First-principles data

When the Va_Pt^0 defect in monoclinic MnFe2Pt2Ni5 (C2/m, #12) (30-atom simulation cell) is calculated with r2SCAN, the DOS near EF (about ±0.4 eV) is 0.571 states/eV per atom, the spin polarisation of the electronic states near the Fermi level is -46.90 %, the total spin moment per cell is 43.26 Bohr magnetons and the highest spin magnetic moment among all atomic sites is 3.748 Bohr magnetons.